Simulation summary

The (10-10) surface of Cu3Ni3Ti2 in R32 (7.8 Å film) was studied in LDA, where its work function φ equals 4.4 eV.
Al4AgCo2 in R-3m was studied in MACE-MPA-0 (machine-learned potential), where its bulk modulus equals 111 GPa.
Within BEEF-vdW, the (110) surface of ZnCaBa in P4/nmm (5.4 Å film) (remark: doubtful: it includes the strain energy of another functional's geometry) is found to have an E_surf of 0.4 J/m^2.
Within vdW-DF2, the (010) surface of AgLaBaS3 in P2_1/m (4.2 Å film) is found to have an electron affinity of 2.8 eV.
Within HSE12s, a neutral Te-on-Pd antisite (Te_Pd) in Pd3Te8 in R-3 (33-atom cell) is found to have a near-Fermi-level density of states (DOS, window half-width ≈ 0.4 eV) of 0.449 states/eV per atom.
Within PBEsol, Ac2CsF7 in Cmmm is found to have a lowest zone-center optical phonon frequency (negative if imaginary) of -37.18 cm-1, a ⟨ε∞⟩ of 2.193 and a directionally averaged long-wavelength refractive index of 1.481.
Bi replacing Ge (Bi_Ge) in Cu2Pd6Ge in C2/m (1 in 4) was studied in PBEsol, where its substitutional energy equals 1.2 eV.
Ni3Ti2 in Cmcm was studied in PET-OMat-S (machine-learned potential), where its ΔEf equals -0.4 eV atom⁻¹.
Within r2SCAN, Sn5Co2Lu2La2 in Cm is found to have a mean Lu–neighbor distance (10 nearest neighbors) of 3.264 Å and a mean La–neighbor distance (10 nearest neighbors) of 3.309 Å.
Within r²SCAN+D3(BJ), Si substituting for As (site 1 of 5) in As5Te7I in P1 (1 in 10) is found to have a substitutional energy of 0.6 eV.
Within r²SCAN+rVV10, neutral Li in an interstitial position (Li_i) in FeRbCs2F6 in Fm-3m (30-atom cell) is found to have a net magnetic moment of the simulation cell (spin only) of 14 Bohr magnetons and a highest spin magnetic moment among all atomic sites of 4.067 Bohr magnetons.
Within HSE06, Pb2Cl5F in I4mm is found to have a D_calc of 3.602 g/cm3, a mean nearest-neighbour distance of 2.402 Å, a cell length a of 7.458 Å, a length of lattice vector c of 10.12 Å, a mean F NN distance of 2.212 Å and a mean Cl NN distance of 2.508 Å.
Within r²SCAN+D4, Zn replacing Ga (Zn_Ga) in Ga2CuLiSe4 in I-42m (1 in 10) (remark: doubtful: it includes the strain energy of another functional's geometry) is found to have a substitutional energy of 0.5 eV.
Within r²SCAN+SOC, the (110) surface of CuAgHf2 in P4mm (9.4 Å film) (remark: doubtful: it includes the strain energy of another functional's geometry) is found to have an E_surf of 1.8 J/m^2.
Within r2SCAN, the (100) surface of PtSnS in Pca21 (12.2 Å film) is found to have an IP of 4.8 eV.
Within HSE06, the (010) surface of CuAg5 in Cm (8.5 Å film) is found to have a computed bandgap energy of 0.0 eV.